Computed values

When HfLiCsSe<sub>3</sub> in Cmcm is calculated with r2SCAN+rVV10, the mean Bader charge (Cs) is 0.80 e, the mean Bader charge (Li) is 0.86 e, the mean Bader charge (Hf) is 2.12 e and the mean Bader charge (Se) is -1.26 e. We ran r²SCAN on Zn<sub>2</sub>Pd<sub>9</sub>Nb in P4/mmm and found that its mean Bader charge (Nb) is 1.57 e, its mean Bader charge (Pd) is -0.29 e and its mean Bader charge (Zn) is 0.54 e. We ran r2SCAN+U on BaPbCu2F8 in I422 and found that its mean Bader charge (Ba) is 1.74 e, its mean Bader charge (Pb) is 1.65 e, its mean Bader charge (Cu) is 1.39 e and its mean Bader charge (F) is -0.77 e. When ScAs in P6<sub>3</sub>/mmc is calculated with r²SCAN, the mean Bader charge (Sc) is 1.67 e and the mean Bader charge (As) is -1.67 e. When NbGaO<sub>4</sub> in C2/m is calculated with r²SCAN, the mean Bader charge (Ga) is 2.05 e, the mean Bader charge (Nb) is 2.86 e and the mean Bader charge (O) is -1.23 e. When GdLiPo<sub>2</sub> in R-3m is calculated with r2SCAN+rVV10, the mean Bader charge (Li) is 0.90 e, the mean Bader charge (Gd) is 1.68 e and the mean Bader charge (Po) is -1.29 e. When CsAg3Cl6 in P1 is calculated with r2SCAN+rVV10, the mean Bader charge (Cs) is 0.87 e, the mean Bader charge (Ag) is 0.76 e and the mean Bader charge (Cl) is -0.53 e. We ran r2SCAN+rVV10 on C<sub>8</sub>H<sub>16</sub>Cl<sub>2</sub>N<sub>4</sub>O<sub>2</sub> in P2<sub>1</sub> and found that its mean Bader charge (C) is 0.42 e, its mean Bader charge (H) is 0.20 e, its mean Bader charge (O) is -1.13 e, its mean Bader charge (N) is -0.68 e and its mean Bader charge (Cl) is -0.76 e. When Rh<sub>5</sub>MnMg<sub>6</sub> in Cmmm is calculated with r²SCAN, the mean Bader charge (Mg) is 1.57 e, the mean Bader charge (Mn) is -0.11 e and the mean Bader charge (Rh) is -1.86 e. When orthominasragrite (VO(SO<sub>4</sub>)·5H<sub>2</sub>O) is calculated with r2SCAN+U+rVV10, the mean Bader charge (V) is 2.17 e, the mean Bader charge (H) is 0.65 e, the mean Bader charge (S) is 4.08 e and the mean Bader charge (O) is -1.28 e. We ran r²SCAN on Au<sub>2</sub>Ca<sub>4</sub>Sr in P2<sub>1</sub>/m and found that its mean Bader charge (Sr) is 1.19 e, its mean Bader charge (Ca) is 1.08 e and its mean Bader charge (Au) is -2.74 e. When PtZrMg<sub>2</sub> in Cmcm is calculated with r²SCAN, the mean Bader charge (Mg) is 1.42 e, the mean Bader charge (Zr) is 1.12 e and the mean Bader charge (Pt) is -3.82 e. We ran r2SCAN+U on TiTaVO6 in P42nm and found that its mean Bader charge (Ti) is 2.43 e, its mean Bader charge (Ta) is 3.05 e, its mean Bader charge (V) is 2.01 e and its mean Bader charge (O) is -1.25 e. When CHCl<sub>3</sub> in Pnma is calculated with r2SCAN+rVV10, the mean Bader charge (C) is 0.37 e, the mean Bader charge (H) is 0.17 e and the mean Bader charge (Cl) is -0.18 e. When Au<sub>4</sub>KRbAs<sub>2</sub> in I-4 is calculated with r2SCAN+rVV10, the mean Bader charge (Rb) is 0.82 e, the mean Bader charge (K) is 0.85 e, the mean Bader charge (Au) is -0.36 e and the mean Bader charge (As) is -0.12 e. When YMgSi in Pnma is calculated with r²SCAN, the mean Bader charge (Y) is 1.49 e, the mean Bader charge (Mg) is 1.45 e and the mean Bader charge (Si) is -2.94 e. We ran r²SCAN on SnAuSr in C2/m and found that its mean Bader charge (Sr) is 1.39 e, its mean Bader charge (Au) is -1.13 e and its mean Bader charge (Sn) is -0.26 e. When Fe<sub>8</sub>ScY<sub>3</sub> in R3m is calculated with r²SCAN, the mean Bader charge (Y) is 1.39 e, the mean Bader charge (Sc) is 1.40 e and the mean Bader charge (Fe) is -0.70 e. When BaPt2SbAs in P21/m is calculated with r²SCAN, the mean Bader charge (Ba) is 1.32 e, the mean Bader charge (Pt) is -0.78 e, the mean Bader charge (Sb) is 0.31 e and the mean Bader charge (As) is -0.07 e. When Ga<sub>2</sub>Rh<sub>4</sub>NiCo in P4/mmm is calculated with r²SCAN, the mean Bader charge (Co) is 0.45 e, the mean Bader charge (Ni) is 0.31 e, the mean Bader charge (Rh) is -0.50 e and the mean Bader charge (Ga) is 0.63 e. When In<sub>8</sub>Ir<sub>2</sub>Ba in C2/m is calculated with r²SCAN, the mean Bader charge (Ba) is 1.16 e, the mean Bader charge (Ir) is -1.30 e and the mean Bader charge (In) is 0.18 e. We ran r2SCAN+U on PaCr<sub>2</sub>CdO<sub>8</sub> in I-4m2 and found that its mean Bader charge (Cd) is 1.46 e, its mean Bader charge (Cr) is 2.06 e, its mean Bader charge (Pa) is 3.05 e and its mean Bader charge (O) is -1.08 e. When Zn<sub>3</sub>Au<sub>5</sub>Y<sub>4</sub> in Pm is calculated with r²SCAN, the mean Bader charge (Y) is 1.76 e, the mean Bader charge (Au) is -1.36 e and the mean Bader charge (Zn) is -0.08 e. We ran r²SCAN on Al<sub>2</sub>Nb<sub>2</sub>Ta in P4/mbm and found that its mean Bader charge (Ta) is 0.13 e and its mean Bader charge (Nb) is 0.23 e.